Calculated properties

Within r2SCAN+rVV10//rev-vdW-DF2, the reaction C6H6* → cyclo[CCHCHCHCHCH]* + H* on Si/Ti-terminated Ti5Si3(0001) (remark: not checked against measurements; run without spin, with rev-vdW-DF2's change with spin added; the program warned about an electronic state) is found to have a ΔE<sub>r</sub> (each adsorbed species calculated separately) of -0.83 eV.
Within RPBE//rev-vdW-DF2, the RuHCl3 + H → RuCl3 + H2 reaction with all species adsorbed on Al/Ru-terminated RuAl(110) (remark: this method puts whole depositions too far uphill) is found to have a ΔE<sub>r</sub> (each adsorbed species calculated separately) of 0.74 eV.
Within HSE06-D3(BJ)//r2SCAN+rVV10, the reaction Ga(CH3)3(g) → Ga(CH3)2* + CH3* (dissociative adsorption) at the two atoms of one dimer (bare Ge and bare Ge) on otherwise Cl-terminated Ge(001)-(2×1) (2.56 nm² surface cell) (remark: not checked against measurements) is found to have a reaction energy ΔE, separated reactants → product of -2.66 eV.
The etch step H(g) → H (on the site's own Si), with none of the surface's bonds parted (the first reaction of H• near the Si-Si chain bond of (*Si)(*SiF)2SiF) on Si(110) with a single fluorine atom chemisorbed on each first-layer silicon atom (1.25 nm² surface cell) was studied in HSE06-D3(BJ)//r2SCAN+rVV10 with a CCSD(T) cluster correction (remark: not checked against measurements), where its ΔE (separated reactants → product) equals -0.35 eV.
The etch step (*Ge)(*Si)(*SiF)GeF + F2(g) → (*Si)(*SiF)GeF2 + *GeF (F2 breaking the Ge-Ge back bond) on Si0.5Ge0.5(100)-(2×1), with one F on each dimer atom (at the Ge that starts bonded to F at 1.75, Si at 2.40, Si at 2.47 and Ge at 2.43 Å, whose 2.43 Å bond breaks, 1.22 nm² cell) was studied in rev-vdW-DF2//r2SCAN+rVV10 (remark: not checked against measurements; one random arrangement of the alloy), where its ΔE (separated reactants → product) equals -5.37 eV.
Within optB88-vdW//rev-vdW-DF2, detachment of the CCHCHCHCH ring from Ir(cyclo[CCHCHCHCH])(CO)<sub>2</sub>* on Ir(100), with the ring and Ir(CO)<sub>2</sub> both remaining adsorbed (remark: this method puts whole depositions too far uphill; an adsorbate's ring lies on the surface, and has nearly left its metal) is found to have a ΔE<sub>r</sub> (each adsorbed species calculated separately) of 0.45 eV.
Within r2SCAN+rVV10//rev-vdW-DF2, the CH<sub>3</sub>OH* → CH<sub>2</sub>OH* + H* step on the (0001) facet of Ru precovered with 2.9 TMM per nm² (1.02 nm² cell, tmm: trimethylenemethane) (remark: not checked against measurements) is found to have a ΔE<sub>r</sub> (each adsorbed species calculated separately) of -0.01 eV.
Within r2SCAN+rVV10//rev-vdW-DF2, SiCl<sub>2</sub>(a) → SiCl(a) + Cl(a) on the Rh(100) facet (remark: not checked against measurements) is found to have a ΔE<sub>r</sub> (each adsorbed species calculated separately) of -1.54 eV.
the reaction Hf(N(CH3)2)3Cp(NH)* → Hf(HN(CH3)2)(N(CH3)2)2CpN* on Hf/N-terminated HfN(100) was studied in rev-vdW-DF2 (remark: this method puts whole depositions too far uphill), where its ΔE<sub>r</sub> (each adsorbed species calculated separately) equals 0.89 eV.
the reaction Cu(hfac)(vtms)* → Cu(vtms)* + hfac* on Al/Cu-terminated θ-CuAl2(101) (hfac: hexafluoroacetylacetonate, vtms: vinyltrimethylsilane, SiC5H12) was studied in RPBE//rev-vdW-DF2 (remark: this method puts whole depositions too far uphill; the surface itself rearranges), where its ΔE<sub>r</sub> (each adsorbed species calculated separately) equals -0.21 eV.
Within ωB97M-V//r2SCAN+rVV10, the etch step (*NH)(*O)2SiF + HF(g) + NH3(g) → (*O)2SiF2···*NH2 + NH3(g) (HF adding across the Si-N back bond, with NH3 as the proton's relay; NH in place of one of the site's O neighbours) on hydroxylated α-cristobalite SiO<sub>2</sub>(101) surface with a single-silanol density of 4.9 OH/nm² (1.63 nm² surface cell) (remark: not checked against measurements) is found to have an E<sub>rxn</sub>, isolated reactants to isolated products of -0.51 eV, a ΔE from separated reactants to adsorbed products, prior to desorption of -1.08 eV and a product desorption energy of 0.57 eV.
Within rev-vdW-DF2//r2SCAN+rVV10, the ligand transfer F* + SiBr4 → Br* + SiFBr3, which hands Br to a top Al atom (originally bonded to 5 F) on α-AlF<sub>3</sub>(01-12) at the pentacoordinated surface site (1.92 nm² surface cell) (remark: not checked against measurements; the ligand ends on another atom) is found to have a reaction energy from the most stable bound state found to the separated products of 0.85 eV.
The reaction In(CH3)2* + H* → InCH3* + CH4(g) (elimination from an adsorbed fragment; the group's CH3 leaves with the other site's H) at two bonded surface atoms (Al-H and N-In(CH3)2) on otherwise clean AlN(10-10) (1.23 nm² cell) was studied in r2SCAN+rVV10 (remark: not checked against measurements; other bonds change too; the surface rearranged as it relaxed), where its ΔE<sub>rxn</sub> (to separated products) equals -0.42 eV, its reaction energy excluding product desorption equals -0.81 eV and its desorption energy of the gas-phase product equals 0.39 eV.
Within rev-vdW-DF2, the reaction ZrCp2Cl2* + SiCl3* → ZrCp2Cl* + SiCl4* on Si-terminated ZrSi2(021) (axes c < a < b) (remark: this method puts whole depositions too far uphill) is found to have a ΔE<sub>r</sub> (each adsorbed species calculated separately) of 1.32 eV.
Within rev-vdW-DF2, the reaction AlCpI* → Al(Cp)* + I* on Al-terminated NiAl(100) (remark: this method puts whole depositions too far uphill; an adsorbate's ring lies on the surface, and has nearly left its metal) is found to have a ΔE<sub>r</sub> (each adsorbed species calculated separately) of -0.25 eV.
Within RPBE//rev-vdW-DF2, the reaction Ni(EtCp)2* → Ni(EtCp)* + (EtCp)* on Ni/Si-terminated NiSi(010) (axes b < a < c) (remark: this method puts whole depositions too far uphill; may include a sideways shift of the top layer, which this method favours) is found to have a ΔE<sub>r</sub> (each adsorbed species calculated separately) of -1.60 eV.
The etch step *Y + *OH + HF(g) + NH3(g) → *Y-F + H2O(g) + NH3(g) (HF turning OH into H2O, with NH3 as the proton's relay) on hydroxylated bixbyite Y2O3(111), with 3.1 bridging OH per nm² (1.94 nm² surface cell) was studied in r2SCAN+rVV10 (remark: not checked against measurements), where its E<sub>rxn</sub>, isolated reactants to isolated products equals -0.63 eV.
Within r2SCAN+rVV10, the etch step *Hf + *OH + HF(g) + NH3(g) → *Hf-F + H2O(g) + NH3(g) (HF turning OH into H2O, with NH3 as the proton's relay) on OH-covered amorphous HfO<sub>2</sub> (6.7 nm⁻²) (1.19 nm² surface cell) (remark: not checked against measurements; one patch of a glass that a learned potential made; the product is barely a minimum) is found to have a ΔE from separated reactants to adsorbed products, prior to desorption of -1.63 eV.
the elementary step Al(C<sub>2</sub>H<sub>5</sub>)<sub>3</sub>Br* → Al(C<sub>2</sub>H<sub>5</sub>)<sub>3</sub>* + Br* on D0₂₃-type ZrAl<sub>3</sub>(110) with Al termination was studied in r2SCAN+rVV10//rev-vdW-DF2 (remark: this method puts whole depositions too far uphill), where its ΔE<sub>r</sub> (each adsorbed species calculated separately) equals -0.69 eV.
Within rev-vdW-DF2, the step AlCl(ad) + H(ad) → Al(ad) + HCl(ad) on the Al termination of Ni<sub>2</sub>Al<sub>3</sub>(10-11) (remark: this method puts whole depositions too far uphill) is found to have a ΔE<sub>r</sub> (each adsorbed species calculated separately) of 1.89 eV.
Within r2SCAN+rVV10, the etch step (*N)SiF3 + HCl(g) + H2O(g) → *NH + H2O(g) + SiClF3(g) (HCl breaking the last Si-N back bond, with H2O as the proton's relay; once the site has reacted with 2 HF; the site also has a dative bond) on β-Si3N4(0001) with 6.0 NH2 and 6.0 NH per nm² (1.50 nm² cell) (remark: not checked against measurements; other bonds change too; the by-product is still bonded; the reference surface relaxed to a lower form) is found to have a ΔE from separated reactants to adsorbed products, prior to desorption of -1.37 eV and a desorption energy (E<sub>des</sub>) of both product molecules of 1.37 eV.
the reaction Co(Me-amd)2* → Co(Me-amd)* + Me-amd* on Co(0001) (Me-amd: N,N'-dimethylacetamidinate) was studied in RPBE//rev-vdW-DF2 (remark: this method puts whole depositions too far uphill), where its ΔE<sub>r</sub> (each adsorbed species calculated separately) equals -0.59 eV.
Within r2SCAN+rVV10//rev-vdW-DF2, SiBr(CH<sub>3</sub>)<sub>2</sub>(a) → Si(CH<sub>3</sub>)<sub>2</sub>(a) + Br(a) on the W(110) facet (remark: not checked against measurements) is found to have a ΔE<sub>r</sub> (each adsorbed species calculated separately) of -3.49 eV.
Within r2SCAN+rVV10//rev-vdW-DF2, the reaction Mo(C6H6)2* → Mo(C6H6)* + C6H6* on Mo/Si-terminated tetragonal MoSi2(110) (remark: this method puts whole depositions too far uphill) is found to have a ΔE<sub>r</sub> (each adsorbed species calculated separately) of -2.00 eV.
Within HSE06-D3(BJ)//r2SCAN+rVV10, the reaction CH3* + H* → CH4(g) (recombinative desorption) at facing atoms of two dimer rows (Ge-CH3 and Sn-H) on otherwise H-covered Ge(001)-2×1 (2.56 nm² cell) (remark: not checked against measurements) is found to have a reaction energy including product desorption of 1.07 eV, an energy change of reaction up to the adsorbed products of 0.89 eV and a desorption energy of the gaseous product of 0.19 eV.
Within rev-vdW-DF2, N<sub>2</sub>H<sub>4</sub>* → NH<sub>2</sub>NH* + H* on Mo(110) precovered with 6.2 I/nm² (surface cell area 1.12 nm²) (remark: not checked against measurements) is found to have a ΔE<sub>r</sub> (each adsorbed species calculated separately) of -0.99 eV.
Within rev-vdW-DF2 on r2SCAN+rVV10 geometries, the reaction Zr-O + HBr → Zr-Br + H-O of one molecule with one Zr-O bond in amorphous Zr2Al2O7 (at one 2.19 Å bond picked as typical, with the attacked Zr bonded to 7 O, and the leaving O to 1 Al and 3 Zr at angles of 101°, 105° and 114° to the bond) (remark: the same calculation in r2SCAN+rVV10 missed its lab check on reaction energies; a learned potential made the glass; other bonds change too; the search is unsure in glasses with a metal; the attacked bond doesn't fully break) is found to have an energy of reaction from the separated gas molecule and glass, negative when energetically favored of 3.65 eV.
Within rev-vdW-DF2, the reaction CH3CCHCCH2* → CH2CCHCCH2* + H* on Al/Cu-terminated η2-CuAl(001) (axes b < c < a) (remark: not checked against measurements) is found to have a ΔE<sub>r</sub> (each adsorbed species calculated separately) of 0.40 eV.
Within rev-vdW-DF2, the reaction NH* → H* + N* on Al/Co-terminated CoAl(110) precovered with 6.6 Al(CH3) per nm² (surface cell area 0.91 nm²) (remark: not checked against measurements; an adsorbed state may be short-lived) is found to have a ΔE<sub>r</sub> (each adsorbed species calculated separately) of 0.38 eV.
the reaction Ti(CH3CH(CH3)O)2* → Ti(CH3CH(CH3)O)* + CH3CH(CH3)O* on Si/Ti-terminated C54-TiSi2(131) (axes a < b < c) was studied in RPBE//rev-vdW-DF2 (remark: this method puts whole depositions too far uphill), where its ΔE<sub>r</sub> (each adsorbed species calculated separately) equals 0.82 eV.
the elementary step *AlH<sub>2</sub>(N(CH<sub>3</sub>)<sub>3</sub>) → *AlH<sub>2</sub> + *N(CH<sub>3</sub>)<sub>3</sub> on the (111) surface of platinum was studied in optB88-vdW//rev-vdW-DF2 (remark: this method puts whole depositions too far uphill; a pose with a barely broken bond is lower; a bond is so stretched that an adsorbate may be little more than its pieces), where its ΔE<sub>r</sub> (each adsorbed species calculated separately) equals -2.87 eV.
Within optB88-vdW//rev-vdW-DF2, the reaction TaHCp2(NH)* → TaCp2(NH)* + H* on N-terminated ε-TaN(10-11) (remark: this method puts whole depositions too far uphill) is found to have a ΔE<sub>r</sub> (each adsorbed species calculated separately) of -0.51 eV.